Calculated properties

cubic KBaSb (space group No. 216) by HSE06 hybrid DFT -> computed band gap 1.78 eV
Ir3Pt (space group P4/mmm), (110) surface, 3.8 Å film by r2SCAN+SOC -> computed band gap 0.00 eV
hexagonal WS₂O (space group No. 191) by HSEsol -> computed band gap 0.00 eV
orthorhombic Co₂Pd₂Ni₃ (space group No. 44), (1 0 0)-oriented surface, 6.4 Å film by DFT (PBEsol) -> computed band gap 0.00 eV
ZnTe (space group R-3m) by HSE06+D3 -> computed band gap 1.61 eV; vs measured: ZnTe (F-43m): band gap = 2.26 eV (bulk)
trigonal BaRuV₂O₈ (space group No. 164), (101̄0)-oriented surface, 14.3 Å film by HISS -> computed band gap 0.00 eV
Cu4Al (space group I4/m), (100) surface, 8.6 Å film by HSE06 hybrid DFT -> computed band gap 0.00 eV
monoclinic Y₆ZnSe₅ (space group No. 12), (0 1 0)-oriented surface, 18.2 Å film by r2SCAN meta-GGA -> computed band gap 0.00 eV